DFT results

HSE06 predicts that the triclinic ordered Hf0.75Zr0.25O2 (10-1) surface in P1 (terminated by 2 O, with O and Hf beneath, from the bulk band edges) has a valence band maximum below the vacuum level of 6.98 eV.

r2SCAN with HSE06 band edges predicts that N on Ge's site in BeGeN2 in I-42d (in equilibrium with the phases into which the crystal would decompose) has a formation energy ΔE_f with the Fermi level at the center of the bandgap of 7.57 eV.